Simulation summary

GGA-PBEsol predicts that one adsorbed molybdenum atom at a step with a triangular microfacet (B type) on the (0001) surface of rhenium has an energy change for attachment to the step from the lower terrace, relative to the terrace site of -0.851 eV.
r²SCAN with semicore states gives a Zn atom (bonded to 4 O at 1.91 to 2.11 Å) in amorphous Ga-Zn-O with Ga:Zn = 5:1 (non-defective cell, melt-quench realization 7) (remark: such values missed their lab check; a learned potential made the glass) a nuclear quadrupole coupling constant C_Q of ⁶⁷Zn of -27.0 MHz.
optB88-vdW//rev-vdW-DF2 gives the SiCl3–Cl bond-breaking step SiCl4* → SiCl3* + Cl* on Si-terminated CoSi2(111) with 1.8 PF3 nm⁻² preadsorbed (1.12 nm² of surface per periodic cell) (remark: the same calculation in rev-vdW-DF2 missed its lab check on clean surfaces' barriers) a reaction barrier measured from the adsorbed reactant of 1.32 eV, an ETS − E(gas-phase reactant) of 0.68 eV and a transition-state destabilisation relative to the clean surface, both energies referenced to the gas (positive = less stable) of 0.05 eV.
ωB97M-V//ωB97X-D3(BJ) predicts that the formation of Ru(N(CH3)2)F4 and SiH3F from RuF5 and SiH3N(CH3)2 by gas-phase ligand exchange (remark: not checked against measurements) has a molar reaction enthalpy ΔrH at T = 298 K of -231.8 kJ/mol, a reaction free energy ΔG at 100 °C and 1 bar of -223.1 kJ/mol, a reaction free energy ΔG at 200 °C and 1 bar of -220.1 kJ/mol, a reaction free energy ΔG at 300 °C and 1 bar of -217.0 kJ/mol and a reaction free energy ΔG at 400 °C and 1 bar of -213.8 kJ/mol.
r²SCAN predicts that iodine trapped by the nitrogen vacancy in TaN in P-6m2, no. 187 (remark: not checked against measurements; the small cell strains the interstitial, raising its energy; the small cell strains the trapped impurity, raising its energy) has a log₁₀ cv for 50% I trapping at 100 °C (cv in vacancies per host atom) of -113.0, a log₁₀ cv for 50% I trapping at 400 °C (cv in vacancies per host atom) of -62.4 and a log₁₀ cv for 50% I trapping at 800 °C (cv in vacancies per host atom) of -39.0.
PBEsol ΔSCF on r²SCAN geometries predicts that the Be(Ga)-S(O) complex in monoclinic Ga2O3 (charge +3, on the O site with 4 Ga at 1.87 to 2.07 Å and the Ga site with 6 O at 1.94 to 2.07 Å, atom: S with 2 O at 1.58 to 1.59 Å, 1 Be at 2.12 Å and 1 Ga at 2.48 Å, part of the defect) (remark: such values missed their lab check, which had only other elements) has a S 2p BE shift referenced to the sulfur-on-oxygen defect with charge 0 of 5.31 eV.
optB86b-vdW on r²SCAN geometries predicts that the Ir(Au) defect in Au in Fm-3m, no. 225 (remark: not checked against measurements) has a dissolution energy of Ir, referenced to bulk Ir of 1.17 eV.
HSE06 on r²SCAN geometries predicts that an O atom (bonded to 2 In, 1 Ga and 1 Zn; to 2 In and 2 Ga without the defect; 2.80 Å from the defect) at an O vacancy with one H 2.3 Å away (charge -1; as H on metal; the missing O was bonded to 1 In and 2 Ga; the metals nearest to the vacant site are Ga at 1.5 Å, Zn at 1.6 Å, Zn at 2.3 Å, Ga at 2.5 Å and Ga at 3.0 Å) in amorphous InGaZnO4 (remark: such values missed their lab check; a learned potential made the glass; metals trap two of the electrons, and in HSE06 such forms are almost never as stable as charge +1) has a C_Q(¹⁷O) of 3.88 MHz.